formula & space group & measured & method & bulk modulus [GPa] \\
\hline
KTlLi3I5 & Cm & - & MACE-MPA-0 (machine-learned potential) & 11 \\
Rb$_2$Pb$_2$STe$_2$ & C2/m, No. 12 & - & PBEsol & 16 \\
Mg$_2$PbSeS$_2$ & C2/m, No. 12 & - & MACE-MPA-0+D3(BJ) (machine-learned potential) & 66 \\
TiMoSi & Fmmm, No. 69 & - & PBEsol & 202 \\
Ti3Ge & Pm-3m & - & PBEsol & 135 \\
MgIn$_2$Te$_4$ & I4/m, No. 87 & - & PBEsol & 18 \\
VCr & Pm$\bar{3}$m, No. 221 & - & PBEsol & 241 \\
La$_2$YScO$_8$ & Cm, No. 8 & - & MACE-MPA-0+D3(BJ) (machine-learned potential) & 142 \\
ordered K$_{0.5}$Rb$_{0.5}$AlTe$_2$ & P2/m, No. 10 & - & PET-OMAD-S (machine-learned potential) & 11 \\
ordered Cs$_{0.5}$Rb$_{0.5}$CaSb & P4mm, No. 99 & - & PET-MAD-S 1.6 (machine-learned potential) & 18 \\
In$_2$AlP$_2$As & P$\bar{3}$m1, No. 164 & - & PET-OMAD-S (machine-learned potential) & 80 \\
ordered Mg$_{0.2}$Zn$_{0.8}$S$_{0.2}$Te$_{0.8}$ & I$\bar{4}$, No. 82 & - & MACE-MPA-0 (machine-learned potential) & 46 \\
TiSnGe2O8 & Imm2 & - & PET-MAD-S 1.6 (machine-learned potential) & 224 \\
SrO & P6$_3$/mmc, No. 194 & SrO (Fm-3m): bulk modulus = 91.2 GPa (adiabatic) & PBEsol & 90 \\
TaPd$_6$Al & P4/mmm, No. 123 & - & EAM (force field) & 150 \\
CrIr$_2$ & C2/m, No. 12 & - & r2SCAN & 273 \\
ordered AlP$_{0.75}$As$_{0.25}$ & R$\bar{3}$m, No. 166 & - & PBEsol & 102 \\
MgIn$_2$SnAs$_4$ & I$\bar{4}$2m, No. 121 & - & PBE0+SOC & 57 \\
Cs2TlVSe4 & I-42m & - & PBEsol & 18 \\
HfSn$_3$Zr$_4$N$_2$ & Fmmm, No. 69 & - & MACE-MPA-0 (machine-learned potential) & 90 \\
ordered MgSnP$_{1.5}$As$_{0.5}$ & C2, No. 5 & - & HISS & 65 \\
NiC$_2$N$_2$SeS & Cm, No. 8 & - & rVV10 & 28 \\
V$_3$PtB$_4$ & Pmmm, No. 47 & - & PET-OMat-S (machine-learned potential) & 255 \\
ZrGe2C3 & Imm2 & - & PBEsol & 161 \\